Computed values

Formula  Space group  System  Functional  Remark  Result
methylated a-SiO2 representing SiOCH, with surface densities of 2.8 nm⁻² for Si-CH3 and 1.4 nm⁻² for OH  -  1,2,4-triazole adsorbed, 1.45 nm² periodic slab model  transition-state theory on r2SCAN+rVV10  not checked against measurements; one patch of a glass that a learned potential made; the slab may have a lower form  Arrhenius activation energy Ea,des for desorption of the intact molecule, T = 250 °C 0.89 eV; log10 of the prefactor of molecular desorption in s⁻¹ at 250 °C 17.3; log10(k_des/s⁻¹) for molecular desorption at 150 °C 6.6; log10(k_des/s⁻¹) for molecular desorption at 250 °C 8.7; log10(k_des/s⁻¹) for molecular desorption at 350 °C 10.0; log10(k_des/s⁻¹) for molecular desorption at 450 °C 11.0
bare TiN(100)  -  reaction Mo(MeCp)(CO)2(NO) → Mo(MeCp)(CO)2(NO)* (between the inhibitors; Mo(MeCp)(CO)2(NO) = dicarbonyl(methylcyclopentadienyl)(nitrosyl)molybdenum) at a full inhibitor layer of bis(dimethylamino)dimethylsilane (bound by SiMe2(NMe2)2 → SiC4H12N* + C2H6N*; 1.1 per nm²), 1.78 nm² cell, gas at 10 Pa  transition-state theory on rev-vdW-DF2//r2SCAN+rVV10  not checked against measurements; from a constrained structure, not a true saddle; its electronic state is in doubt; the top may be a constrained point on the way into the layer; with estimated vibrations  log10 of the rate constant from the adsorbed state in s⁻¹ at 250 °C 3.9
amorphous indium gallium oxide with an atomic In:Ga ratio of 3:1  -  Ga atom (bonded to 4 O; 3.70 Å from the defect) at interstitial H (charge -1; as a hydroxyl; nearest metals In at 2.6 Å, In at 2.8 Å, In at 2.8 Å, In at 2.9 Å and Ga at 3.0 Å)  LAK on r2SCAN geometries  such values missed their lab check; a learned potential made the glass; the structure isn't a minimum in HSE06; it may ionize in a larger cell; metals trap two of the electrons, and in HSE06 such forms are almost never as stable as charge +1; includes a lasting rearrangement of the glass  ⁷¹Ga quadrupolar coupling constant C_Q 14.0 MHz
heavily doped Si (Fd-3m) with Al substituting for 0.463% of the host atoms (2.3×10²⁰ cm⁻³)  -  non-SOC calculation, ordered array of neutral impurities, host at its undoped r2SCAN lattice constants  TASK on r2SCAN geometries  not checked against measurements  free-hole-to-acceptor ratio p/NA 1
the gas-phase dissociative ionization e⁻ + HfEtCl2 → HfCl2 + C2H5⁺ + 2 e⁻  -  -  B2GP-PLYP-D3(BJ)//ωB97X-D3(BJ)  not checked against measurements; spin-contaminated  thermochemical threshold Eth(0 K) 11.00 eV
gaseous SiCl2BrI  -  name: bromodichloroiodosilane  ωB97X-D3(BJ)  -  Hirshfeld charge of the silicon atom 0.27 e; net charge on each Cl atom from Hirshfeld population analysis -0.09 e; Hirshfeld charge of the bromine atom -0.07 e; Hirshfeld charge of the iodine atom -0.03 e
gaseous Mo(O2CH)2⁺  -  cation of: bis(formato)molybdenum  ωB97M-V//ωB97X-D3(BJ)  -  ground-state spin multiplicity (2S + 1) 4
amorphous InGaZnO4 of low density (4.75 g/cm³)  -  Zn atom (bonded to 4 O; 3.00 Å from the defect) at an O vacancy holding one H (charge -1; as H on metal; the missing O was bonded to 3 In; nearest metals In at 1.6 Å, In at 1.9 Å, In at 2.1 Å, Zn at 3.0 Å and Zn at 3.3 Å)  HSE06 on r2SCAN geometries  such values missed their lab check; a learned potential made the glass; it may ionize in a larger cell; metals trap two of the electrons, and in HSE06 such forms are almost never as stable as charge +1  electric quadrupole interaction constant C_Q(⁶⁷Zn) 26.9 MHz
the reaction Co(CH3N(CH2)CH2CH2N(CH3)CH3)* → Co* + CH3N(CH2)CH2CH2N(CH3)CH3* on Al/Co-terminated CoAl(110)  -  -  r2SCAN+rVV10//rev-vdW-DF2  the same calculation in rev-vdW-DF2 missed its lab check; the energy of spin polarization is rev-vdW-DF2's; the program warned about an electronic state; DFT didn't follow the whole path; the saddle is mainly another motion than the bond's breaking; the slab's lower magnetic state isn't used  energy barrier for the surface reaction from the adsorbed initial state 1.78 eV
Al,Ti-codoped polar orthorhombic (Pca2_1) ZrO2 with Al on 12.5% and Ti on 6.25% of the cation sites and compensating vacancies on 3.12% of the O sites  -  stress-free, Zr26Al4Ti2O62 SQS supercell, one configuration  HSE06  not checked against measurements; the polar phase is strongly distorted  orientationally averaged ε∞ 4.46
Ge–Ge bond-breaking reaction between water and Ge(GeH3)(OH)2-GeH3 (a cluster representing germanium) under aqueous conditions with NH3 as the assisting species  -  explicit solvation by 3 further H2O, 1 mol dm⁻³ etchant, by an associative mechanism  r2SCAN-D4/SMD//B3LYP-D4  this method missed its lab check  G(reactant complex) − G(separated reactants) at 25 °C 10.9 kJ mol⁻¹; ΔG of the first intermediate (adduct) vs. separated reactants at 25 °C 44.6 kJ mol⁻¹; Gibbs free energy of TS2 (Ge–Ge bond cleavage) relative to the separated reactants at 25 °C 85.0 kJ mol⁻¹; Gibbs energy of the 2nd intermediate with respect to the infinitely separated reactants at 25 °C (bond ruptured, new group attached to the centre) 73.3 kJ mol⁻¹; Gibbs free energy of TS3 (H transfer) relative to the separated reactants at 25 °C 81.2 kJ mol⁻¹; Gibbs free energy change from the separated reactants to the product complex at 25 °C 5.7 kJ mol⁻¹
dissociation of adsorbed CH3C into adsorbed CH2C and an adsorbed H atom on Al-terminated γ-TiAl(110)  -  -  RPBE//rev-vdW-DF2  not checked against measurements  reaction energy for separately adsorbed reactants and products 0.12 eV
W2CoB2  Immm  -  RPBE  not checked against measurements  total Fermi surface area, summed over both spins 27.5 Å⁻²; average carrier speed at the Fermi level 4.00 ×10⁵ m/s; electronic density of states at the Fermi energy, N(EF) 0.507 states/(eV atom)
the gas-phase dissociative electron attachment e⁻ + Ir(EtCp)(CO)2 → Ir(CO)2 + EtCp⁻  -  -  ωB97M-V//ωB97X-D3(BJ)  not checked against measurements  thermochemical threshold Eth(0 K) 2.38 eV
metal-insulator-metal stack of monoclinic (001) HfO2 with (111) TiN electrodes  -  O atom (bonded to 2 Hf at 2.11 to 2.36 Å and 3 Ti at 2.12 to 2.38 Å; 1.4 Å outside the electrode's outer plane) in a stack  LAK ΔSCF on r2SCAN geometries  atoms' shifts narrowly missed their lab check; one small model of the interface; the oxide's binding energies are probably too high  EB(O 1s) relative to EF, calibrated to one measured peak 531.62 eV
TaClI + Cl⁺ + 2e⁻ channel in the electron ionization of gas-phase TaCl2I  -  -  ωB97M-V//ωB97X-D3(BJ)  not checked against measurements; a ground state's spin is unsure  thermochemical threshold Eth(0 K) 17.85 eV
[Ir(OH)5(H2O)]²⁻ dissolved in water  -  octahedral, spin multiplicity 1  B3LYP-D4/C-PCM with no outer waters  -  maximum harmonic vibrational wavenumber 3785 cm-1
cation-codoped polar orthorhombic ZrO2 containing Y (12.5% of cation sites) and Nb (12.5% of cation sites)  -  stress-free, Zr24Y4Nb4O64 SQS supercell, one configuration  r2SCAN+rVV10  -  ECN of Y 6.7; average bond length lav of Y 2.261 Å; ECN of Zr 6.7; average bond length lav of Zr 2.146 Å; ECN of Nb 6.2; average bond length lav of Nb 2.033 Å
Ti at the symmetric [1-100] tilt grain boundary with (11-22) boundary plane in hcp Ru  -  replacing the most tightly squeezed ruthenium atom, one solute atom for every 0.95 nm²  r2SCAN  this method missed its lab check  energy of the segregated solute minus that of the solute on a substitutional site in bulk Ru -0.06 eV
amorphous In-Ga-Zn-O (In:Ga:Zn = 2:1:1)  -  O atom (neighbours Ga at 2.03 Å (which has 5 O), In at 2.03 Å (4 O), In at 2.14 Å (5 O), In at 2.39 Å (7 O); 2.75 Å from the defect) at an O vacancy (charge +2; the missing O was bonded to 3 In and 1 Zn; nearest metals In at 2.4 Å, Zn at 2.5 Å, In at 2.6 Å, In at 2.6 Å and In at 3.4 Å), smeared by 1 eV, energy axis anchored to the peak position measured for ZnO  r2SCAN with half a core hole  not checked against measurements; a learned potential made the glass  maximum cross-section σ_max of the 1st of 4 O K-edge absorption peaks 0.80 Mb; oxygen K-edge photoabsorption cross section at peak 2 of 4 0.86 Mb; maximum cross-section of the 3rd of 4 peaks in the O K-edge absorption spectrum 0.94 Mb; absolute height of the 4th of 4 oxygen K-edge XAS peaks 0.54 Mb
P21/c ZrO2 co-doped with 12.5% Gd and 6.25% Ce on the cation sublattice, charge-compensated by vacancies on 3.12% of O sites  -  stress-free, Zr26Gd4Ce2O62 SQS supercell, one configuration  LDA  not checked against measurements  orientationally averaged ε∞ 5.24
H adsorbed on clean Ni(100), coverage 12.5 nm⁻²  -  reaction 1/2 H2(g) → H(surface), in-plane supercell area: 0.96 nm2  rev-vdW-DF2//r2SCAN+rVV10  r2SCAN+rVV10 missed its lab check; its electronic state is in doubt  mean ΔE_rxn from zero up to this coverage -0.53 eV; avg. reaction energy, initial coverage 8.3 nm⁻², final coverage as stated -0.54 eV
gaseous FeCl  -  name: iron monochloride  binary-encounter-Bethe (BEB) theory on Hartree-Fock orbitals with an ωB97M-V threshold  not checked against measurements; Hartree-Fock's electronic state may differ from DFT's; a ground state's spin is unsure  σ_max (total electron-impact ionization) 6.99 Å²; electron energy at the ionization cross section maximum 64 eV
Mo(110) (clean surface)  -  ordered monolayer of the carboxylic acid C12H24O3 (R-COOH → RCOO* + ½ H2, R = 11-hydroxyundecyl), Γ = 4.09 molecules nm⁻², 2/cell  optB88-vdW on rev-vdW-DF2 geometries  not checked against measurements; noisy by about 0.05 eV  surface work function prior to functionalisation 4.85 eV
wurtzite GaN with Zn on 12.5% of the cation sites and Mo on 4.17% of the cation sites  -  stress-free, one quasi-random Ga40Zn6Mo2N48 cell, single domain  LDA  the same calculation in r2SCAN+rVV10 missed its lab check; the gap is narrow, which makes responses unsure  piezoelectric charge coefficient (d33) 3.5 pm/V; piezoelectric charge coefficient (d31) -1.8 pm/V; piezoelectric charge coefficient (d15) -3.1 pm/V; effective thin-film piezoelectric constant d33,f, clamped in plane, along c 2.51 pm/V
dissociation of an isolated Ru(O)H molecule into RuO and H⁻ upon capture of a free electron  -  -  PBE0-D3(BJ)//ωB97X-D3(BJ)  not checked against measurements  thermochemical threshold Eth(0 K) 2.10 eV
zinc-blende GaAs  F-43m  Ca on Ga's site  DD-RSH-CAM  -  d_min(Ca–As), q = +1 2.78 Å; off-centre displacement of the Ca atom at charge +1 1.14 Å; d_min(Ca–As), q = 0 2.69 Å; off-centre displacement of the Ca atom at charge 0 0.80 Å; d_min(Ca–As), q = -1 2.65 Å; off-centre displacement of the Ca atom at charge -1 0.32 Å
bilayer of H-WSTe (S-W-Te from the bottom) on MoSe2 in AbA AcA stacking  -  stacking listed bottom to top, anions in uppercase, layers strained to a common in-plane lattice constant  r2SCAN+rVV10  not checked against measurements  ΔE relative to AbA BaB stacking 73.32 meV per unit cell; d_int (distance between the layers' facing atomic planes) 3.742 Å; potential step (top vacuum minus bottom vacuum) 1433.8 mV
N vacancy in the interfacial region of the h-BN/ML-MoS2 stack  -  1.8 Å into the h-BN from interface 1, at a site bonded to 3 B  r2SCAN+rVV10  one site in one model; shallow levels aren't counted  stable charge state across the band gap of monolayer MoS2 1 e
polar orthorhombic (Pca21) Hf0.5Zr0.5O2 with Gd on 3.12% of the cation sites, Sc on 3.12% of the cation sites and compensating vacancies on 1.56% of the O sites  -  stress-free, one quasi-random Hf15Zr15GdScO63 cell, single domain, axis 1 the long one and 3 along the polarization as counted from fluorite  r2SCAN+rVV10  -  clamped-ion piezoelectric stress constant e33 0.59 C/m²; ionic contribution to the piezoelectric coefficient e33 -2.06 C/m²; elastic constant C33 without internal-strain relaxation 432 GPa
ruthenium aluminide  Pm-3m  free-standing (110) slab, 2.95 nm thick,, 14 atomic layers thick, top surface covered by an ordered fluorine overlayer at 7.9 atoms nm⁻²  RPBE on rescaled r2SCAN geometries  not checked against measurements  E_ads per F atom (vs. ½ F2, negative = exothermic, ZPE excluded) -3.26 eV
amorphous Al2O3 with 7.2 F per nm²  -  F atom (bonded to 2 Al of the surface) of reacted XeF2 (split into Xe (with no bond to the surface) and 2 × F (on Al)), coverage 0.90 per nm²  r2SCAN on r2SCAN+rVV10 geometries  one small patch, and a learned potential made the glass; the surface is metastable, as it has a lower form; other products may be lower  ground-state partial charge on F from Bader analysis -0.88 e; final-state partial charge on F from Bader analysis, including the charge of the core hole -0.05 e; adsorbate's uptake of Bader electrons in response to core ionisation (overstates the charge transfer) 0.14